DFT results

a free-standing (111) film of 5 cation layers cut from monoclinic (P21/c) Hf0.5Zr0.5O2 (Hf and Zr in alternate planes, with 4 HF taken up on each face per 49 Å² cell) was studied in r2SCAN+rVV10 (remark: not checked against measurements; sensitive to the arrangement of H), where its cation Bader charge averaged over cation layer 1 (layer 1 at the face with the higher vacuum level) equals 2.70 e, its cation Bader charge averaged over cation layer 2 (layer 1 at the face with the higher vacuum level) equals 2.66 e, its cation Bader charge averaged over cation layer 3 (layer 1 at the face with the higher vacuum level) equals 2.67 e, its cation Bader charge averaged over cation layer 4 (layer 1 at the face with the higher vacuum level) equals 2.66 e and its cation Bader charge averaged over cation layer 5 (layer 1 at the face with the higher vacuum level) equals 2.71 e.
Within optB88-vdW//rev-vdW-DF2, the dinickel silicide(111) surface (space group Pnma, no. 62) (outer planes as cut: Si/Ni/Ni/Ni at depths of 0.0/0.6/0.7/0.9 Å, axes: 5.0 × 3.7 × 7.0 Å) (remark: not checked against measurements) is found to have an electron work function of 5.08 eV. As measured, Ni2Si (Pnma) has a work function of 4.79 eV (polycrystal).
An O atom (bonded to 3 Hf at 2.08 to 2.21 Å; 2.0 Å from the defect's centre; 5.0 Å into the amorphous HfO2 from the electrode's outer plane) at an O vacancy (4.2 Å into the amorphous HfO2 from the electrode's outer plane) in a stack of amorphous HfO₂ capacitor with TiN(001) electrodes and 5.2 excess O atoms per nm² was studied in DFT-r2SCAN (remark: one small model of the interface; the stack has a lower, rebuilt form; includes a wider rearrangement of the stack), where its ground-state Bader charge of O equals -1.39 e and its increase in electron population on the core-hole atom from states within about 1 eV of the Fermi energy equals 0.00.
H interstitial in amorphous In-Ga-Zn-O (In:Ga:Zn = 2:3:1) (q = -1, hydroxyl site: O coordinated by Ga (1.95 Å), In (2.18 Å), In (2.51 Å), next O 1.91 Å away from H) was studied in DFT-r2SCAN (remark: a learned potential made the glass; this method's wavenumbers just missed their lab check), where its harmonic O-H stretching frequency equals 3413 cm-1, its R_O-H equals 0.982 angstrom and its Bader charge of H equals 0.61 e.
sphalerite-type Al₀.₇₅Sc₀.₂₅N with Y occupying 2.08% of the cation sublattice (σ = 0, single SQS configuration, Al₃₅Sc₁₂YN₄₈) was studied in DFT-PBEsol (remark: not checked against measurements), where its energy relative to the wurtzite-type (B4) structure equals 101.0 meV per formula unit.
the aqueous cleavage of the Si-C bond of SiF3-CH3 (a cluster model of a low-k organosilicate) by F⁻ (4 further explicit waters, etchant at 1 mol/L, associative path) was studied in ωB97M-V/SMD//B3LYP-D4 (remark: this method missed its lab check), where its free energy of the pre-reaction complex with respect to the isolated reactants at 25 °C equals 33.3 kJ mol⁻¹, its Gibbs free energy of the first intermediate (adduct) relative to the separated reactants at 25 °C equals -4.9 kJ mol⁻¹, its Gibbs free energy of TS2 (Si–O bond formation) relative to the separated reactants at 25 °C equals 14.0 kJ mol⁻¹, its G(INT2, adduct) − G(separated reactants) at 25 °C equals 13.3 kJ mol⁻¹, its Gibbs energy of the third transition state relative to the separated reactants (Si-C breaks and H transfer, 25 °C) equals 116.7 kJ/mol and its free energy of the product complex with respect to the isolated reactants at 25 °C equals -108.2 kJ mol⁻¹.
Within LC-ωPBE-D3(BJ)/SMD//B3LYP-D4 with no outer waters, the reaction [Zn(HO₂)(H₂O)₅]⁺ + HO₂⁻ ⇌ [Zn(HO₂)₂(H₂O)₃] + 2 H₂O in aqueous solution (ligand, in any protonation state: peroxide) (remark: the same calculation in ωB97M-V/SMD missed its lab check; the method's mean absolute error on like measurements is 8.8 log units) is found to have a log10 of the stability constant at 25 °C of 10.4.
Within rev-vdW-DF2 on r2SCAN+rVV10 geometries, one H2O molecule in Si₄₀O₄₀N₁₈C₁₀H₁₄ model of amorphous SiOCN with 11 at.% hydrogen (single-cell bottleneck in a ring containing 7 silicon, 2 nitrogen and 5 oxygen atoms, center-to-nearest-atom distance 1.33 Å in the pristine glass, closest approach 1.40 Å between H and O) (remark: not checked against measurements; the glass is a bond-switching model; for the intact gas, which may also react with the glass) is found to have an activation energy for permeation, from the gas phase to the top of the easiest path through the glass of 0.71 eV and a percolation barrier for diffusion through the glass, measured from the deepest site of 1.31 eV.
Within r2SCAN+rVV10, pseudomorphic Ru on Rh(110) (3 monolayers) (remark: the slab's magnetism may be an artefact) is found to have an E_vac − EF of 4.50 eV, a d_min(first layer–Rh_sub) of 2.67 angstrom, a first-layer Bader charge per atom of 0.13 e, an abs(ms) per atom in the topmost layer, Hirshfeld partitioning of 0.06 μB and a d-band centre of the outermost atomic layer, referenced to the Fermi energy of -1.54 eV.
Within transition-state theory on r2SCAN+rVV10, the reaction Mo(CO)6 → Mo(CO)5* + CO on OH-terminated amorphous Ta₂O₅ (4.7 OH nm⁻²) (1.27 nm² supercell, gas pressure 10 Pa) (remark: this method missed its lab check on sticking probabilities; one patch of a glass that a learned potential made; the slab has a lower form) is found to have an Arrhenius Ea of the reaction from the adsorbed state at 250 °C of 1.22 eV, a lg(A/s⁻¹) for the forward reaction of the adsorbed reactant, T = 250 °C of 13.0, a log10 k_fwd (k_fwd in s⁻¹, adsorbed reactant) at 250 °C of 1.3, a log10 of the rate constant of the reverse reaction in s⁻¹ at 250 °C of 6.7 and a log10 of the reaction probability at 250 °C of -9.2.
gaseous SiH3OO⁺ (triplet, cation of: silylperoxyl radical) was studied in ωB97X-D3(BJ) (remark: the ion is at best metastable), where its distance between bonded silicon and hydrogen atoms equals 1.466 angstrom, its distance between bonded silicon and oxygen atoms equals 2.023 angstrom and its internuclear separation R(O–O) equals 1.198 angstrom.
a free-standing (100) nanosheet of β-Ga₂O₃ (C2/m) containing 6 layers of cations (2×1 slab supercell, top and bottom each binding 2 H₂O per 35 Å² cell, (hkl) in the 12.2 × 3.0 × 5.8 Å setting) was studied in LDA on r2SCAN+rVV10 geometries (remark: not checked against measurements; sensitive to the arrangement of H), where its magnitude of the vacuum potential step across the slab equals 0.28 eV.
The etch step (*O)2Si(OH)2 + H2O(g) + H2O(g) → (*O)Si(OH)3 + *OH + H2O(g) (H2O breaking the Si-O back bond, with a second H2O as the proton's relay) on amorphous SiO₂ (4.1 OH/nm²) (initial d(Si–O) = 1.60, 1.63, 1.64, 1.64 Å at one Si site, 1.45 nm² supercell) was studied in transition-state theory on HSE06-D3(BJ)//r2SCAN+rVV10 (remark: r2SCAN+rVV10 missed its lab check on barriers; a higher saddle may lie on the way; one patch of a glass that a learned potential made; one site of one small amorphous model; the surface is metastable, as it has a lower form), where its common logarithm of the elementary-step rate constant in s⁻¹ at 25 °C, referenced to the adsorbed state equals -10.9, its common logarithm of the elementary-step rate constant in s⁻¹ at 250 °C, referenced to the adsorbed state equals -2.1 and its common logarithm of the elementary-step rate constant in s⁻¹ at 600 °C, referenced to the adsorbed state equals 2.5.
Within r2SCAN+rVV10, HCl/GaN(10-10) (2.0 molecules nm⁻² adsorbed on the clean surface) (lateral cell area of 0.99 nm²) is found to have a mean net atomic charge (Bader) before modification, surface Ga that gains 1 added Cl neighbours of 1.55 e, a mean net atomic charge (Bader) after modification, surface Ga with 1 added Cl neighbours of 1.68 e, a mean interatomic distance, prior to modification, along the Ga–N back bonds that stay intact, for surface Ga binding 1 added Cl of 1.867 angstrom and an average length of the unbroken Ga–N back bonds after surface modification, for surface Ga atoms with 1 added Cl attached of 1.934 angstrom.
The reaction O-H* + Ru(acac)2(CO)2 → O-Ru(acac)(CO)2* + Hacac (Ru(acac)2(CO)2 = bis(acetylacetonato)dicarbonylruthenium) on amorphous WO₃ with 4.1 OH/nm² (model of the native oxide on W) (lateral cell area: 1.46 nm²) was studied in ωB97M-V//r2SCAN+rVV10 (remark: not checked against measurements; one patch of a glass that a learned potential made), where its energy of the adsorbed products relative to the separated reactants equals -1.19 eV, its energy of the separated products relative to the separated reactants equals -0.21 eV and its desorption energy of the gaseous by-product equals 0.98 eV.
Within PBEsol on r2SCAN+rVV10 geometries, Na_Pb at the 90° head-to-tail (101) DW in tetragonal PbTiO₃ (q = -1, defect site (0, 0, 0) in the nonpolar parent cell, 89 Å² of wall per defect) (remark: not checked against measurements; the periodic cell distorts the wall's potential step; uncorrected for its images' field, which can attract the wall; a lower bound) is found to have an overall DW propagation barrier across the defect site (easier direction) of 0.108 eV and an overall migration barrier of the domain wall past the defect in the harder direction of 0.143 eV.